DFT results

r2SCAN meta-GGA gives Au$_3$La$_5$ (#12) a resistivity times mean free path along worst axis of 35.0 ×10⁻¹⁶ Ω m² and a spin polarisation of current of -6 %.
r2SCAN meta-GGA predicts that Ga$_9$Co$_3$Sc$_2$ (#15) has a resistivity times mean free path along worst axis of 30.8 ×10⁻¹⁶ Ω m².
r2SCAN meta-GGA predicts that Ir$_4$HfY$_2$Ge$_3$ (#115) has a resistivity times mean free path along worst axis of 34.5 ×10⁻¹⁶ Ω m².
r2SCAN meta-GGA gives Pt$_3$PdCa$_4$ (#123) a resistivity times mean free path along worst axis of 42.8 ×10⁻¹⁶ Ω m².
r2SCAN meta-GGA predicts that Fe$_2$CaSi$_2$ (#139) has a resistivity times mean free path along worst axis of 44.5 ×10⁻¹⁶ Ω m².
r²SCAN+U gives Ti$_3$YBa$_2$O$_8$ (#123) a resistivity times mean free path along worst axis of 272 ×10⁻¹⁶ Ω m².
r2SCAN meta-GGA predicts that CuLaH$_4$ (#11) has a resistivity times mean free path along worst axis of 269 ×10⁻¹⁶ Ω m².
r²SCAN+rVV10 predicts that Bi$_2$MgLa (#123) has a resistivity times mean free path along worst axis of 17.2 ×10⁻¹⁶ Ω m².
r2SCAN meta-GGA gives Au$_6$HfMg (#12) a resistivity times mean free path along worst axis of 23.3 ×10⁻¹⁶ Ω m².
r²SCAN+U gives V$_2$AlSr$_3$O$_9$ (#164) a resistivity times mean free path along worst axis of 90.3 ×10⁻¹⁶ Ω m² and a spin polarisation of current of 100 %.
r2SCAN meta-GGA predicts that CrMoNb$_2$ (#74) has a resistivity times mean free path along worst axis of 13.7 ×10⁻¹⁶ Ω m² and a spin polarisation of current of -5 %.
r2SCAN meta-GGA predicts that Au$_2$Pd$_5$Mo (#139) has a resistivity times mean free path along worst axis of 23.9 ×10⁻¹⁶ Ω m².